DFT results

r2SCAN meta-GGA predicts that a-Zr12Si11.7Hf7.7Ti2O66.7 (remark: a learned potential made the glass) has a DC dielectric constant of 12.8.

r2SCAN with HSE06's shift gives a-Zr22.2Ti7.2La4.8O65.9 (remark: a learned potential made the glass) a theoretical Tauc bandgap E_g of 4.55 eV and a refractive index at 633 nm of 2.210.

r2SCAN+D3 gives amorphous As27Ge18Sb11Te36.1Se7.9 (remark: a learned potential made the glass) a theoretical energy gap excluding band tails of 1.09 eV.

r2SCAN+rVV10 predicts that amorphous Ge38Si27Te35 (remark: a learned potential made the glass) has a density ρ of 4.698 g/cm³, a Young modulus of 42.7 GPa, an average number of nearest neighbors per atom of 3.29, a bond length averaged over all bonds of 2.518 Å and a formation energy of 0.108 eV per atom.

r2SCAN meta-GGA predicts that a-Al16.6Zn16.2Sn8.7O58.5 (remark: a learned potential made the glass) has a DC dielectric constant of 12.6.

r2SCAN with HSE06's shift predicts that amorphous antimony-selenium-sulfur (40 at.% Sb, 39 at.% Se and 21 at.% S) (remark: a learned potential made the glass; this method failed a lab check: Tauc gap, between like materials) has a theoretical Tauc bandgap E_g of 1.55 eV.

r2SCAN+rVV10 gives a-Hf15.1Al10.1Ta8.4O66.4 (remark: a learned potential made the glass) a density ρ of 7.542 g/cm³, a Young modulus of 127 GPa, an avg. CN of cations of 5.65, a bond length averaged over all bonds of 1.998 Å and a formation energy of -3.38 eV per atom.

r2SCAN with HSE06's shift gives amorphous Zr29Pb21La19Te31 oxide (remark: a learned potential made the glass) a theoretical Tauc bandgap E_g of 3.54 eV and a refractive index at 633 nm of 2.111.

r2SCAN with HSE06's shift gives amorphous Nb45Ti31Al24 oxide (remark: a learned potential made the glass) a theoretical Tauc bandgap E_g of 4.22 eV and a refractive index at 633 nm of 2.130.

r2SCAN+rVV10 gives amorphous Ge19Sb7S61Se13 (remark: a learned potential made the glass) a density ρ of 3.075 g/cm³, a Young modulus of 14.9 GPa, an average number of nearest neighbors per atom of 2.47, a bond length averaged over all bonds of 2.280 Å and a formation energy of -0.168 eV per atom.

r2SCAN+rVV10 predicts that amorphous Ca40Si38Al22 oxynitride with 33% N (remark: a learned potential made the glass) has a density ρ of 2.914 g/cm³, a Young modulus of 107 GPa, an avg. CN of cations of 4.85, a bond length averaged over all bonds of 2.079 Å and a formation energy of -2.56 eV per atom.

r2SCAN+rVV10 gives a-Si11.3Ti2.3Te19.7O66.7 (remark: a learned potential made the glass) a density ρ of 4.441 g/cm³, a Young modulus of 52.4 GPa, an avg. CN of cations of 4.14, a bond length averaged over all bonds of 1.843 Å and a formation energy of -1.87 eV per atom.

r2SCAN with HSE06's shift predicts that amorphous Ge24As14Se62 (remark: a learned potential made the glass; this method failed a lab check: Tauc gap, between like materials) has a theoretical Tauc bandgap E_g of 1.58 eV.

r2SCAN+rVV10 gives a-SiC0.099 (2.293 g/cc) (remark: a learned potential made the glass) a Young modulus of 123 GPa, a bond length averaged over all bonds of 2.302 Å, a formation energy of 0.294 eV per atom and a mean normal stress (positive in compression) of -2.7 GPa.

r2SCAN+rVV10 gives a-Sn22.3Ga9.7Al2.2Zn1.8O64.1 (remark: a learned potential made the glass) a density ρ of 6.155 g/cm³, a Young modulus of 134 GPa, an avg. CN of cations of 5.44, a bond length averaged over all bonds of 2.017 Å and a formation energy of -1.88 eV per atom.

r2SCAN with HSE06's shift predicts that amorphous germanium-tellurium-selenium (34 at.% Ge, 53 at.% Te and 13 at.% Se) (remark: a learned potential made the glass) has a refractive index at 1550 nm of 4.226.